First-principles data

NbSi₄C₅ (R3m), neutral point defect Si_{Nb}, 40-atom cell, from the pure elements / PET-MAD-S 1.6 (machine-learned potential) / E_f -0.10 eV
ScPt₂Sn (P6₃/mmc), neutral point defect Ptᵢ, 32-atom cell, from the pure elements / r²SCAN / E_f 0.01 eV